Computed values

Calculations on a C atom (in C5H7O2; bonded to 3 H and C; one of 2 alike) of reacted acetylacetone (enol) (split into C5H7O2 (on Zn) and H (on O)) on hydroxylated wurtzite ZnO(10-10), with 3.0 terminal OH, 3.0 bridging OH and 3.0 H2O per nm² (coverage 0.75 per nm²) with r²SCAN+rVV10 (remark: other products may be lower) yield a C-H bond distance of 1.09 Å, a bond distance R(C–C) of 1.50 Å and a height h above the top non-H atom of the adsorbate-free slab of 2.2 Å.
Calculations on a C atom (in C2H5Ga; bonded to 3 H and C) of reacted GaEt3 (split into C2H5Ga (on Pt) and 2 × C2H5 (on Pt)) on bare Pt(111) (coverage 0.94 per nm²) with r²SCAN+rVV10 (remark: other products may be lower) yield a C-H bond distance of 1.09 Å, a bond distance R(C–C) of 1.53 Å and a height h above the top non-H atom of the adsorbate-free slab of 4.1 Å.
Calculations on a C atom (in a molecule with no bond to the surface; bonded to 3 H and C; one of 6 alike) of intact adsorbed W(NtBu)2(NMe2)2 on (101) surface of α-cristobalite SiO₂ with a single-silanol density of 4.9 nm⁻² (surface concentration Γ = 0.61 nm⁻²) with r²SCAN+rVV10 yield a C-H bond distance of 1.09 Å, a bond distance R(C–C) of 1.53 Å and a height h above the top non-H atom of the adsorbate-free slab of 3.3 Å.
Calculations on a C atom (in C5H5; bonded to H and 2 C, and to Rh of the surface; one of 5 alike) of reacted RuCp2 (split into C5H5Ru (on Rh) and C5H5 (on Rh)) on uncovered (111) face of rhodium (surface concentration Γ = 1.01 nm⁻²) with r²SCAN+rVV10 (remark: other products may be lower) yield a C-H bond distance of 1.08 Å, a min. C-C bond distance of 1.43 Å, a C-C bond length (max) of 1.47 Å, a C–Rh bond length to the surface of 2.16 Å and a height h above the top non-H atom of the adsorbate-free slab of 2.2 Å.
Calculations on a C atom (bonded to H and 2 C, and to Ru of the surface) of intact adsorbed (2,4-dimethylpentadienyl)(ethylcyclopentadienyl)ruthenium on bare RuAl(110) surface (surface concentration Γ = 1.00 nm⁻²) with r²SCAN+rVV10 (remark: partly dissociated, with a bond stretched by over 18%) yield a C-H bond distance of 1.10 Å, a min. C-C bond distance of 1.43 Å, a C-C bond length (max) of 1.50 Å, a C–Ru bond length to the surface of 2.22 Å and a height h above the top non-H atom of the adsorbate-free slab of 2.3 Å.
With r²SCAN+rVV10, we obtain for a C atom (in C2H6N; bonded to 3 H and N; C-N 1.46 Å; one of 3 alike) of the adsorbed product of the step Hf(NMe2)3* → Hf(NMe2)2* + NMe2* (earlier: Hf(NMe2)4 dissociates at its bond to NMe2) on bare TiN(100) surface (surface concentration Γ = 0.86 nm⁻²) (remark: the program warned about the relaxation's electronic state; the product may have lower forms) a C-H bond distance of 1.10 Å and a height h above the top non-H atom of the adsorbate-free slab of 2.6 Å.
With r²SCAN+rVV10, we obtain for a C atom (bonded to H and 2 C) of intact adsorbed hexafluoroacetylacetone (enol) on uncovered (111) face of aluminum (surface concentration Γ = 0.91 nm⁻²) a C-H bond distance of 1.08 Å, a min. C-C bond distance of 1.34 Å, a C-C bond length (max) of 1.48 Å and a height h above the top non-H atom of the adsorbate-free slab of 3.2 Å.